Q: What does RPBE//rev-vdW-DF2 give for the reaction Ru(Me-amd)2(CO)2* → Ru(Me-amd)(CO)2* + Me-amd* on Ru(10-15) precovered with 5.9 O per nm² (1.69 nm² cell, Me-amd: N,N'-dimethylacetamidinate) (remark: the layer rearranges into a higher form than its reference, and a lower one may exist; the search may have missed a lower arrangement of the layer; it binds differently on the clean surface)?
A: The energy of the transition state less that on the clean surface, both relative to the gas is 2.26 eV.

Task: estimate the RPBE//rev-vdW-DF2 result for HCOOH(a) → COOH(a) + H(a) on the Rh(211) surface with a preadsorbed chlorine density of 5.6 atoms/nm² (periodic surface cell of 1.07 square nanometres) (remark: the barrier may be too high, as the path starts above the reactants' lowest state).
Answer: energy of the transition state less that on the clean surface, both relative to the gas 1.11 eV

Task: estimate the rev-vdW-DF2 result for the decomposition of surface-bound CH₃OH to surface-bound CH₂OH and H on Mo(110) with 4.5 coadsorbed N(CH₃)₂ per nm² (periodic surface cell of 1.12 square nanometres) (remark: this method missed its lab check on clean surfaces' barriers; the layer rearranges into a higher form than its reference, and a lower one may exist; it binds differently on the clean surface).
Answer: energy of the transition state less that on the clean surface, both relative to the gas 0.51 eV

Task: estimate the rev-vdW-DF2 result for the reaction Ir(C2H4)2(acac)* → Ir(CH3C(O)CC(CH3)O)(C2H4)2* + H* on Ir(111) precovered with 5.6 CO per nm² (1.61 nm² cell, acac: acetylacetonate) (remark: this method missed its lab check on clean surfaces' barriers; the barrier may be too high, as the path starts above the reactants' lowest state; it binds differently on the clean surface).
Answer: energy of the transition state less that on the clean surface, both relative to the gas 1.12 eV